MnAs<sub>2</sub>O<sub>6</sub> in P-31m
functional: the RPA on the spins' coupling (on r²SCAN+U's orbitals)
remark: too small to rank the orders
energy of antiparallel relative to parallel spins in the random phase approximation: -3 meV per magnetic atom

Ba(BrO3)2·H2O in C2/c
functional: r2SCAN
volume per atom: 14.4 Å3/atom

Y<sub>3</sub>C<sub>2</sub> in C2/m
functional: r2SCAN
magnetization M: 0.20 μ_B/atom

TiTaSi (010) surface in Fddd
functional: r2SCAN
work function Φ: 3.91 eV

Sr4Ru2O9 in P321
functional: r2SCAN
magnetization M: 0.00 μ_B/atom

hexagonal MnAs
functional: r2SCAN
crystal density: 6.21 g/cm^3
signed distance to the hull of all other phases (positive above): -66 meV per atom
cohesive energy of the solid: 3.50 eV atom⁻¹
density of states at the Fermi energy: 0.40 per eV per atom
observed: density 6.18 g/cm³

ZrMnPt<sub>6</sub> (111) surface in P4/mmm
functional: r2SCAN
E<sub>surf</sub>: 2.12 J/m2

FeTiO<sub>3</sub> in Cc
functional: r²SCANh
band gap calculated with the r2SCANh hybrid functional: 1.57 eV
difference between the direct and fundamental band gaps (r2SCANh): 0.11 eV

Bi5Fe2O12 in C2/m
functional: r²SCAN+U
crystal density: 8.65 g/cm^3
signed distance to the hull of all other phases (positive above): 57 meV per atom
density of states at the Fermi energy: 0.27 per eV per atom

NaLiZnTe<sub>2</sub> in I-4m2
functional: r²SCAN+rVV10
crystal density: 4.45 g/cm^3
signed distance to the hull of all other phases (positive above): 72 meV per atom
cohesive energy of the solid: 2.73 eV atom⁻¹

SrIr4B4 in P42/n, (110) surface
functional: r2SCAN
E<sub>surf</sub>: 1.58 J/m2

B<sub>4</sub>C in Cm
functional: HSE06
calculated direct band gap: 4.14 eV
observed: B4C (R-3m): band gap 2.09 eV (optical measurements)